DFT results

Q: What does r2SCAN+rVV10 give for Bi1 N1 O4 [Aem2]?
A: The K0 is 41 GPa.

Task: estimate the r2SCAN+rVV10 result for Ag1 Cs1 La2 S4 [Cmcm].
Answer: band gap pressure coefficient -28.7 meV/GPa, calculated derivative of the band gap with respect to ln V 1.41 eV, calculated rate of change of the minimum vertical gap with the natural logarithm of volume 1.34 eV and K 49.2 GPa